compound  space group  system  functional  remark  result
monoclinic InAl$_7$N$_8$  Cm  W$_{\mathrm{Al}}$ defect, ordered compound, not a random alloy, Wyckoff site 4b, 4 × N at d$_{avg}$ = 1.90 Å  r²SCAN with HSE06 band edges  -  most positive stable charge state 3 e
monoclinic HfO2  P21/c  interstitial F next to interstitial H, charge -1, spin 1/2, about C1 symmetry  r²SCAN on HSE06 geometries  this charge is never the stable one  total spin population on the F atoms 0.00 electrons; total spin population on the H atoms 0.01 electrons; total spin population on the Hf atoms 0.65 electrons; total spin population on the O atoms 0.33 electrons